| compound | space group | functional | remark | formation energy from the elements [eV per atom] |
|---|---|---|---|---|
| CaGe2Ir2 | I4/mmm, No. 139 | r2SCAN-L | - | -0.49 |
| Y4Zr4PbSb3 | I4mm, No. 107 | vdW-DF-C09 | doubtful: it includes the strain energy of another functional's geometry | -0.78 |
| NaLi2Zr3Rh3Sn3 | Imm2, No. 44 | MACE-MPA-0 (machine-learned potential) | - | -0.63 |
| Lu2S3 | Pnma, No. 62 | PET-OMat-S+D3(BJ) (machine-learned potential) | - | -2.22 |
| Sr2BiSbO6 | R-3, No. 148 | vdW-DF | - | -2.16 |
| Sc4S3 | R-3m, No. 166 | DFT (LDA) | doubtful: it includes the strain energy of another functional's geometry | -1.82 |
| MgCdZn2S4 | P-42m, No. 111 | BLYP | doubtful: it includes the strain energy of another functional's geometry | -0.98 |
| SnPbSi2CGe3 | Cm, No. 8 | SCAN+rVV10 | - | 0.36 |
| SrAu2 | Fd-3m, No. 227 | DFT-PBEsol | - | -0.58 |
| Ta3W2Mo | Cmmm, No. 65 | DFT-HSE06 | - | -0.16 |
| Mg2Zr3In3 | C222, No. 21 | DFT-PBEsol | - | -0.12 |
| SnHfSi2O8 | Cmmm, No. 65 | DFT-PBEsol | - | -2.54 |
| CaPt3B2 | P6/mmm | RPA@r2SCAN | - | -0.53 |
| Ag2Pt5 | I4/mmm | N12 | - | 0.00 |
| BaSr5Ga6 | Cm, No. 8 | DFT (LDA) | doubtful: it includes the strain energy of another functional's geometry | -0.39 |
| BaLa2Hg3 | P4/mmm, No. 123 | DFT-r2SCAN | - | -0.58 |